According to HSE06, a (110) slab of NbCu2 (I4/mmm, #139) (9.6 Å thick) (remark: doubtful: it includes the strain energy of another functional's geometry) has an E_surf of 1.92 J/m^2.
According to HSE06, O at the N position (next to 1 Al and 3 Ga) in Ga3AlN4 (Pmm2, #25) (sublattice concentration 1/16) (remark: doubtful) has a total spin magnetic moment of the cell of 0.000 μ_B and a largest single-site spin moment (m_max) of 0.000 μ_B.